Formula & Space group & System & Method & Remark & Result \\
\hline
Cl⁻ production by DEA to gas-phase BHFCl with BHF as the neutral fragment & - & - & PBE0-D3(BJ)//ωB97X-D3(BJ) & not checked against measurements & thermochemical threshold at 0 K 1.74 eV \\
dissociation of adsorbed SiH4 to adsorbed SiH3 and H on Rh(111) with 1.9 preadsorbed acetylacetonate ligands per nm² & - & 1.57 nm² cell, acac: acetylacetonate & harmonic transition-state theory on optB88-vdW//rev-vdW-DF2 & the same calculation in rev-vdW-DF2 missed its lab check on clean surfaces' barriers; an adsorbed state may be short-lived; the saddle is mainly another motion than the bond's breaking & log₁₀(k_−1/s⁻¹), reverse step, per site with θ = 1 for each reacting adsorbate, T = 300 °C -1.9 \\
a-InGaZnO4 & - & O atom (bonded to 2 In and 1 Ga; 2.26 Å from the defect) at interstitial H (charge +1; as a hydroxyl; nearest metals Ga at 2.5 Å, In at 2.7 Å, In at 2.8 Å, Ga at 3.1 Å and In at 3.1 Å) & LAK on r2SCAN geometries & such values missed their lab check; a learned potential made the glass & ¹⁷O quadrupole coupling constant (C_Q) 4.31 MHz \\
RuAl & Pm-3m & Nb on Al's site & RPBE + defect scattering theory & not checked against measurements & dilute-limit defect resistivity per at.% 4.25 μΩ cm per at.% \\
CH3C(C)CHCCH2(ads) → CH3C(C)CH(ads) + CH2C(ads) on Ru(0001) & - & - & harmonic transition-state theory on r2SCAN+rVV10//rev-vdW-DF2 & the same calculation in rev-vdW-DF2 missed its lab check on barriers & log10 kf(200 °C) in s⁻¹ 6.3; log10 kf(300 °C) in s⁻¹ 7.6; log10 kf(400 °C) in s⁻¹ 8.4; log₁₀(k_−1/s⁻¹), reverse step, per site with θ = 1 for each reacting adsorbate, T = 300 °C 4.4 \\
4H-SiC & P63mc & F on C's site, on the hexagonal site of C, net spin 1 μB at charge 0 and 0 μB at charge -1, in a metastable form at charge 0 & HSE06 & - & generalised configuration coordinate offset ΔQ between the 0 and -1 charge states 1.10 amu^½ Å; maximum atomic displacement between charge states 0 and -1 0.15 angstrom \\
polar o-HfO2 with 6.25% of the cations replaced by Ni and 3.12% of the O sites left vacant as compensation & - & stress-free, single Hf30Ni2O62 special quasirandom structure, collective polarization reversal through the nonpolar tetragonal intermediate & LDA & the same calculation in r2SCAN+rVV10 missed its lab check; the tetragonal structure is distorted; real films switch at far lower fields & intrinsic coercive field from the maximum slope of the switching path, forward 24.6 MV/cm; intrinsic switching field from the maximum slope of the energy path, backward 27.4 MV/cm \\
gas-phase electron-impact dissociative ionization NbOBr2 + e⁻ → Br⁺ + NbOBr + 2e⁻ & - & - & ωB97M-V//ωB97X-D3(BJ) & not checked against measurements & thermochemical threshold at 0 K 15.76 eV \\